First-principles data

We ran PBEsol on a neutral He interstitial in Eu2H3Br (space group P-3m1) (24 atoms/cell) and found that its net spin magnetisation per cell is 56 Bohr magnetons and its maximum local spin moment is 6.633 Bohr magnetons.